DFT results

According to r2SCAN, orthorhombic Hf2RuPdP2 (space group Ama2, orthorhombic) has a hole mass (harmonic mean over directions) of 0.424 m_e and an energy relative to the I-42d order of 5.262 meV/atom.
According to PBEsol, KHgN3O6 (space group R3) has a hole mass (harmonic mean over directions) of 1.427 m_e, a shear modulus (Hill average) of 6.22 GPa, a Young's modulus (Hill average) of 17.06 GPa, an elastic constant C11 of 36.38 GPa and an elastic constant C12 of 22.75 GPa.
According to SG4, tetragonal Pb3Sc2O6 (space group I4/mmm, tetragonal) has a hole mass (harmonic mean over directions) of 0.845 m_e.
At the r2SCAN level, orthorhombic Mg2Hg3Se4Te (space group Imm2, orthorhombic) (remark: doubtful: the gap is so narrow that the bands may be inverted) shows a hole mass (harmonic mean over directions) of 0.142 m_e.
At the mTASK level, tetragonal NaHg2AlS4 (space group I-42m, tetragonal) shows a hole mass (harmonic mean over directions) of 0.711 m_e.
According to MS0, rhombohedral Al7P2As3Sb2 (space group R3m, rhombohedral) has a hole mass (harmonic mean over directions) of 0.325 m_e.
At the PBEsol+D3(BJ) level, monoclinic C6H2F4O2 (space group P21/c, monoclinic) (+3% biaxial strain in the (010) plane) (remark: doubtful) shows a hole mass (harmonic mean over directions) of 7.805 m_e.
At the optB88-vdW level, C4H21NO6 (space group P21/m) (remark: doubtful) shows a hole mass (harmonic mean over directions) of 4.366 m_e.